| compound | symmetry | case | functional | remark | CBM depth below vacuum [eV] | expt. |
|---|---|---|---|---|---|---|
| Mo1 S1 Se1 | P-3m1 | 2D sheet, 4-layer slab | PBE+D3(BJ) | - | 3.89 | - |
| (1 0 0) Cd1 O3 Sn1 surface | C2/m | 5.8 Å thick layer | HSE06@PBE | - | 5.99 | - |
| (11-20) Al2 N1 P1 surface | R3m | 10.3 Å thick layer | hybrid DFT (HSE06) | - | 3.76 | - |
| (0 1 0) Hf1 O4 Sn1 surface | Cmmm | 10.4 Å thick layer | DFT (PBE) | - | 5.72 | - |
| α-SnO | P4/nmm | 2D sheet, 2-layer slab | r²SCAN+rVV10 | - | 3.55 | SnO (P4/nmm): electron affinity = 3.8 eV (printed film about 4 nm thick, UPS) |
| ordered In0.5Ga0.5S | R3m | 2D sheet, 3-layer slab | HSE06@PBE | doubtful | 4.75 | - |
| (11-20) ordered Cd0.5Zn0.5O surface | R3m | 6.7 Å thick layer | DFT (PBEsol) | - | 4.90 | - |
| ordered SnSe0.25S0.75 | Pm | 2D sheet, 2-layer slab | HSE06@PBE | doubtful | 3.29 | - |